Calculations on ordered In0.25Ga0.75As [R3m] with DFT (r2SCAN) yield a unit-cell parameter a of 4.084 Å, a lattice parameter c of 40.15 Å, a volumetric mass density of 5.359 g/cm³ and a mean NN distance of 2.471 Å.
Calculations on Na2TlInBr4 [P2/m] with hybrid DFT (HSE06) yield a unit-cell parameter a of 7.691 Å, a cell parameter along the b axis of 4.440 Å, a lattice parameter c of 7.987 Å, a volumetric mass density of 4.402 g/cm³, a mean NN distance of 3.116 Å and an angle β between the conventional lattice vectors a and c of 108.7 °.
Calculations on Zr2GaC [R3m] with DFT (r2SCAN) yield a unit-cell parameter a of 3.317 Å, a lattice parameter c of 21.46 Å, a volumetric mass density of 6.436 g/cm³, a mean NN distance of 2.467 Å and a shortest Ga nearest-neighbor distance of 2.999 Å.
With DFT (r2SCAN), we obtain for Ga2Te5 [I4/m] (-1.2% uniaxial strain along [001]) a unit-cell parameter a of 8.176 Å, a lattice parameter c of 6.836 Å, a volumetric mass density of 5.651 g/cm³, a mean NN distance of 2.702 Å, a minimum distance from Te to its nearest neighbors of 2.646 Å and a largest Te–ligand distance in the first coordination shell of 3.042 Å. As measured, unstrained Ga2Te5 (tetragonal, I4/m) has a = 7.913, c = 6.848 Å and a density of 5.85 g/cm³.
Calculations on Zn2CdTe3 [Cc] (-0.75% biaxial strain in the (001) plane) with DFT (r2SCAN) yield a unit-cell parameter a of 7.602 Å, a cell parameter along the b axis of 13.20 Å, a lattice parameter c of 7.671 Å, a volumetric mass density of 5.713 g/cm³, a mean NN distance of 2.666 Å and a minimum distance from Te to its nearest neighbors of 2.630 Å.
Calculations on SnZrScC [P-6m2] with DFT (r2SCAN) yield a unit-cell parameter a of 3.373 Å, a lattice parameter c of 14.72 Å, a volumetric mass density of 6.111 g/cm³ and a mean NN distance of 2.506 Å.
Calculations on Al6NiCo3Ti2 [I4mm] (at 1.5 GPa) with DFT (r2SCAN) yield a unit-cell parameter a of 3.964 Å, a lattice parameter c of 19.54 Å, a volumetric mass density of 5.336 g/cm³, a mean NN distance of 2.504 Å, a minimum distance from Co to its nearest neighbors of 2.436 Å and a largest Co–ligand distance in the first coordination shell of 2.458 Å.
Calculations on ordered MgS0.5Se0.5 [R-3m] (-3% biaxial strain in the (0001) plane) with DFT (r2SCAN) yield a unit-cell parameter a of 3.655 Å, a lattice parameter c of 18.75 Å, a volumetric mass density of 3.666 g/cm³, a mean NN distance of 2.608 Å, a minimum distance from S to its nearest neighbors of 2.590 Å and a largest S–ligand distance in the first coordination shell of 2.590 Å.
With DFT (r2SCAN), we obtain for ZnMoNbTi [P4mm] a unit-cell parameter a of 3.260 Å, a lattice parameter c of 6.025 Å, a volumetric mass density of 7.837 g/cm³, a mean NN distance of 2.733 Å, a minimum distance from Mo to its nearest neighbors of 2.726 Å and a largest Mo–ligand distance in the first coordination shell of 3.260 Å.
Calculations on Cu2YLaS4 [P-3m1] (+1.5% biaxial strain in the (11-20) plane) with DFT (r2SCAN) yield a unit-cell parameter a of 4.283 Å, a lattice parameter c of 14.28 Å, a volumetric mass density of 3.594 g/cm³, a mean NN distance of 2.307 Å, a minimum distance from Y to its nearest neighbors of 2.794 Å and a largest Y–ligand distance in the first coordination shell of 2.822 Å.
Calculations on Ga2O3 [Pbcn] with hybrid DFT (HSE06) yield a unit-cell parameter a of 7.349 Å, a cell parameter along the b axis of 4.991 Å, a lattice parameter c of 5.105 Å, a volumetric mass density of 6.648 g/cm³, a mean NN distance of 1.934 Å and a minimum distance from O to its nearest neighbors of 1.929 Å. Experiment gives Ga2O3 (α, R-3c) a density of 6.4 g/cm³.
With DFT (r2SCAN), we obtain for WGe2 [I4/mmm] a unit-cell parameter a of 3.323 Å, a lattice parameter c of 8.181 Å, a volumetric mass density of 12.10 g/cm³, a mean NN distance of 2.670 Å, a minimum distance from W to its nearest neighbors of 2.699 Å and a largest W–ligand distance in the first coordination shell of 2.762 Å. As measured, WGe2 (I4/mmm) has a = 3.32, c = 8.192 Å (β, C11b MoSi2-type, high-pressure synthesised phase) and a density of 12.1 g/cm³ (MoSi2 type, X-ray density, Ge-rich limit of homogeneity range, X-ray powder diffraction).